DFT results

## Nb2S3Te (P3m1, #156)
rev-vdW-DF2 results
volume: 21.0 Å³/atom

## SiC3 (P-4m2, #115)
PET-MAD-S 1.6 (machine-learned potential) results
volume: 8.0 Å³/atom

## MoTeSe (P63mc)
LDA results
formation energy: -0.49 eV/atom

## Ba6PNBi2 (P-3m1, #164), 1 + 1 superlattice
PBE results
formation energy: -0.80 eV/atom

## Ti2SeS (P21/c), 2 + 2 superlattice
PBEsol results
volume: 15.7 Å³/atom

## InGaSeTe, nanosheet, two layers, turned 180°, Se over Te
LAK results
remark: doubtful
ionization potential: 4.76 eV

## PdPtGeSi (Pm, #6), 2 + 2 superlattice
PET-OMAD-S (machine-learned potential) results
formation energy: -0.59 eV/atom

## HCdOCl (P63mc, #186)
HSE06@PBE results
computed band gap: 3.90 eV

## Sr2CuO2Te (P4/mmm, #123)
PBE results
volume: 20.1 Å³/atom

## InGaSSe, nanosheet, two layers, parallel, Se over In
r2SCAN+D3(BJ) results
lattice constant a: 3.805 Å
mean distance to the nearest neighbour: 2.491 Å
height between the outermost atoms: 13.09 Å
spacing of the two layers' centres: 8.128 Å

## La2Pt2SiGe (Pmm2, #25), 2 + 2 superlattice
r2SCAN+rVV10 results
density of states within about 0.4 eV of the Fermi level: 0.608 states/eV per atom

## Ti4CoNiCu2 (P4mm, #99), 1 + 1 superlattice
PBE results
density: 6.467 g/cm³
mean distance to the nearest neighbour: 2.556 Å
lattice constant a: 3.081 Å
lattice constant c: 11.79 Å
mean distance from Co to its 14 nearest neighbours: 2.759 Å
mean distance from Ni to its 14 nearest neighbours: 2.764 Å

## PtSSe, nanosheet, two layers, turned 180°, Se over Pt
PBE+D3(BJ) results
remark: doubtful
ionization potential: 6.00 eV

## matlockite-type BaFBr (P4/nmm, #129)
PBE results
electron effective mass: 0.62 m_e

## BiSbTe3, nanosheet, two layers, parallel, Te over Sb
r2SCAN+D4 results
computed band gap: 0.76 eV

## SrNaInHg (P4/mmm, #123), 2 + 2 superlattice
PBE results
formation energy: -0.31 eV/atom